When a Cu_Pt[0] center in RuPt2CuAl2 (space group P-4m2) (24-atom supercell) is calculated with DFT-LDA, the D(E) averaged from about 0.4 eV below to about 0.4 eV above EF is 0.676 states/eV per atom.
We ran GGA-PBEsol on the (100) surface of CoPt2 (space group I4/mmm) (4.0 Å film) and found that its magnetic moment is 1.00 μB/atom.